Simulation summary

| compound | space group | case | functional | remark | result |
|---|---|---|---|---|---|
| orthorhombic titanium zirconium tantalum silicide TiZr2TaSi4 | Pmm2, no. 25 | - | MACE-MPA-0 (machine-learned potential) | without LO-TO splitting | top zone-centre optical mode 348 cm^-1 |
| Pb3Ge5S3Se5 | - | sheet | GGA-PBE | - | hole effective mass (harmonic mean over directions) 0.321 mₑ |
| CrMoN2 | R-3m | - | LAK | not the ground state | magnetic moment 0.70 μB per atom |
| monoclinic tin germanide SnGe5 | C2/m, no. 12 | ε_biax = -1% in the (001) plane | GFN1-xTB (tight binding) | - | strain energy per atom 1.777 meV atom⁻¹; average in-plane stress (σxx + σyy)/2 (tensile > 0) -1.124 GPa |